First-principles data

Crystal; Symmetry; Method; Result
ordered Sr0.5Ca0.5CuGa; P-3m1, no. 164; r²SCAN; DOS at the Fermi level 0.65 per eV per atom
ordered ZnGa0.8Al0.2; Pmmn, no. 59; r²SCAN; "ε″ (interband, 0.5 eV) 208; ε″ (interband, 0.75 eV) 139; ε″ (interband, 1 eV) 114; ε″ (interband, 1.25 eV) 89; ε″ (interband, 1.5 eV) 54; ε″ (interband, 2 eV) 28"
Ba2PdGa3; Fmmm; r²SCAN; "shortest Ga–Ga distance 2.51 Å; closest Pd–Ga contact distance 2.55 Å; closest Ba–Pd contact distance 3.41 Å; closest Ba–Ga contact distance 3.48 Å"
YRhAgAu; Pmmm; r²SCAN; atomic volume 18.1 A^3/atom